DFT results

amorphous InGaZnO4 with a surface OH density of 6.9 nm⁻², surface Ga atom (bonded to 4 O; 4.6 Å below the adsorbate-free surface's top heavy atom) beside the adsorbed product of the step O-H* + O-Mg(C5H5)* → (O)2Mg* + CpH (earlier: MgCp2 binds at O-H and loses Cp as CpH), coverage 0.86 × 10¹⁴ cm⁻² by HSE06 ΔSCF on r2SCAN+rVV10 geometries (remark: its lab check passed, but had no case like this; one small patch, and a learned potential made the glass; the surface is metastable, as it has a lower form; its calibration, in a metal, may not carry over; the product may have lower forms) -> gallium 2p3/2 ionisation energy referred to the adsorbate-free surface's vacuum level after calibration against a single measured line 1121.94 eV